Simulation summary

compound, space group, case, theory, result
Bi2O2Te, I4/mmm, "(101) surface, 3.8 Å film", PBEsol, ionization energy 4.65 eV
MoSiC2, P63mc, "Nb substituting for Mo, 12.5% Nb", WC, D(E) averaged from about 0.4 eV below to about 0.4 eV above EF 0.422 states/eV per atom